Simulation summary

We ran hybrid DFT (HSE06) on the vacancy–magnesium complex ($\mathrm{V_{Zn}}$–$\mathrm{Mg_{Zn}}$) in IGZO (P2/m, monoclinic) (with its cations ordered, net spin 1 μB at charge -1 and 0 μB at charge -2) (remark: one charge is never the lowest (negative U); the carrier changes its orbital on the way; from an extrapolated curve; such barriers missed their lab check, and real ones can be far lower) and found that its height of the crossing point above the initial-state minimum in the configuration coordinate diagram, hole capture at q = -2 is 0.01 eV.
When interstitial nitrogen in alpha-alumina (R$\bar{3}$c, rhombohedral) (net spin 1 μB at charge 0 and 0 μB at charge -1, in a metastable form at charge -1) is calculated with DD-r2SCAN (remark: such barriers missed their lab check, and real ones can be far lower), the classical electron trapping barrier from configuration-coordinate potential energy curves, defect charge 0 before capture is 1.76 eV, the Marcus activation energy for electron capture by the defect in charge state 0 is 1.66 eV and the E$_b$ (Marcus), hole capture, q = -1 is 1.55 eV.
We ran DD-r2SCAN on an oxygen divacancy ($\mathrm{V_{O}}$–$\mathrm{V_{O}}$) in monoclinic hafnium oxide (on the O site with 4 Hf neighbours at a mean 2.20 Å and the O site with 4 Hf neighbours at a mean 2.20 Å, net spin 1 μB at charge -1 and 0 μB at charge -2) (remark: the spin is unsure; a lower electronic state was found; such barriers missed their lab check, and real ones can be far lower) and found that its classical electron trapping barrier from configuration-coordinate potential energy curves, defect charge -1 before capture is 0.00 eV and its Marcus activation energy for electron capture by the defect in charge state -1 is 0.00 eV.
We ran DFT (r2SCAN) on arsenic replacing germanium in rutile germanium dioxide (P4$_2$/mnm, tetragonal) (net spin 1 μB at charge 0 and 0 μB at charge -1) (remark: one charge is never the lowest (negative U); one charge would lose its carrier to a band; such barriers missed their lab check, and real ones can be far lower) and found that its classical electron trapping barrier from configuration-coordinate potential energy curves, defect charge 0 before capture is 0.25 eV and its height of the crossing point above the initial-state minimum in the configuration coordinate diagram, hole capture at q = -1 is 0.61 eV.
We ran DD-r2SCAN on B on Al's site next to interstitial H in wurtzite AlN (P63mc) (net spin 1 μB at charge 0 and 0 μB at charge -1, in a metastable form at charge 0) (remark: one charge is never the lowest (negative U); from an extrapolated curve; such barriers missed their lab check, and real ones can be far lower) and found that its height of the crossing point above the initial-state minimum in the configuration coordinate diagram, hole capture at q = -1 is 0.82 eV.
When nickel replacing lanthanum in hexagonal lanthanum oxide (P$\bar{3}$m1, trigonal) (net spin 1 μB at charge -2 and 0 μB at charge -3) is calculated with HISS (remark: it has rearranged away from the named sites; a lower electronic state was found; the carrier changes its orbital on the way; such barriers missed their lab check, and real ones can be far lower), the classical electron trapping barrier from configuration-coordinate potential energy curves, defect charge -2 before capture is 0.20 eV and the Marcus activation energy for electron capture by the defect in charge state -2 is 0.14 eV.
When the oxygen–phosphorus complex ($\mathrm{O_{i}}$–$\mathrm{P_{Si}}$) in low quartz (silica) (net spin 1 μB at charge 0 and 0 μB at charge -1, in a metastable form at charge -1) is calculated with HISS (remark: from an extrapolated curve; such barriers missed their lab check, and real ones can be far lower), the height of the crossing point above the initial-state minimum in the configuration coordinate diagram, hole capture at q = -1 is 1.51 eV.
When Ru on Ti's site in tetragonal SrTiO3 (I4/mcm) (net spin 3 μB at charge +1 and 2 μB at charge 0) is calculated with hybrid DFT (HSE06) (remark: the carrier changes its orbital on the way; depends on the cell's size; may include a distortion of the host itself; from an extrapolated curve; such barriers missed their lab check, and real ones can be far lower), the classical electron trapping barrier from configuration-coordinate potential energy curves, defect charge +1 before capture is 0.09 eV.
When technetium replacing silicon in β-silicon nitride (net spin 2 μB at charge -3 and 3 μB at charge -4, in a metastable form at charge -3) is calculated with HISS (remark: one charge is never the lowest (negative U); an unsure charge correction; one vibration describes it poorly; such barriers missed their lab check, and real ones can be far lower), the classical electron trapping barrier from configuration-coordinate potential energy curves, defect charge -3 before capture is 1.23 eV, the Marcus activation energy for electron capture by the defect in charge state -3 is 0.27 eV and the E$_b$ (Marcus), hole capture, q = -4 is 1.15 eV.
When Al on Ti's site in rutile TiO2 (P42/mnm) (net spin 1 μB at charge 0 and 0 μB at charge -1) is calculated with HISS (remark: depends on the cell's size; the host also self-traps holes; from an extrapolated curve; such barriers missed their lab check, and real ones can be far lower), the height of the crossing point above the initial-state minimum in the configuration coordinate diagram, hole capture at q = -1 is 0.09 eV and the E$_b$ (Marcus), hole capture, q = -1 is 0.08 eV.
When gold replacing hafnium in HZO (Pc, monoclinic) (net spin 0 μB at charge +1 and 1 μB at charge 0) is calculated with DD-r2SCAN (remark: from an extrapolated curve; such barriers missed their lab check, and real ones can be far lower), the classical electron trapping barrier from configuration-coordinate potential energy curves, defect charge +1 before capture is 2.23 eV.
We ran DD-r2SCAN on magnesium replacing indium in bixbyite indium oxide (on the In site with 6 O neighbours at a mean 2.19 Å, net spin 1 μB at charge 0 and 0 μB at charge -1, in a metastable form at charge -1) (remark: the same atoms are lower as another defect; the host also self-traps holes; from an extrapolated curve; such barriers missed their lab check, and real ones can be far lower) and found that its height of the crossing point above the initial-state minimum in the configuration coordinate diagram, hole capture at q = -1 is 0.03 eV and its E$_b$ (Marcus), hole capture, q = -1 is 0.00 eV.
We ran DD-r2SCAN on interstitial carbon in monoclinic zirconia (P2$_1$/c, monoclinic) (net spin 1 μB at charge -3 and 0 μB at charge -4, in a metastable form at charge -3) (remark: one charge is never the lowest (negative U); the same atoms are lower as another defect; such barriers missed their lab check, and real ones can be far lower) and found that its classical electron trapping barrier from configuration-coordinate potential energy curves, defect charge -3 before capture is 0.22 eV and its Marcus activation energy for electron capture by the defect in charge state -3 is 0.11 eV.
We ran HISS on substitutional palladium in germanium (net spin 1 μB at charge -1 and 0 μB at charge -2) (remark: the spin is unsure; the carrier changes its orbital on the way; such barriers missed their lab check, and real ones can be far lower) and found that its classical electron trapping barrier from configuration-coordinate potential energy curves, defect charge -1 before capture is 0.07 eV, its Marcus activation energy for electron capture by the defect in charge state -1 is 0.02 eV and its E$_b$ (Marcus), hole capture, q = -2 is 0.81 eV.
When the sodium–gold complex ($\mathrm{Na_{i}}$–$\mathrm{Au_{Si}}$) in silicon (net spin 1 μB at charge +1 and 0 μB at charge 0) is calculated with HISS (remark: the spin is unsure; from an extrapolated curve; such barriers missed their lab check, and real ones can be far lower), the classical electron trapping barrier from configuration-coordinate potential energy curves, defect charge +1 before capture is 1.11 eV and the height of the crossing point above the initial-state minimum in the configuration coordinate diagram, hole capture at q = 0 is 0.13 eV.
When the fluorine–phosphorus complex ($\mathrm{F_{i}}$–$\mathrm{P_{N}}$) in gallium nitride (net spin 1 μB at charge 0 and 0 μB at charge -1) is calculated with DD-r2SCAN (remark: one charge is never the lowest (negative U); such barriers missed their lab check, and real ones can be far lower), the classical electron trapping barrier from configuration-coordinate potential energy curves, defect charge 0 before capture is 0.32 eV, the Marcus activation energy for electron capture by the defect in charge state 0 is 0.63 eV and the E$_b$ (Marcus), hole capture, q = -1 is 0.08 eV.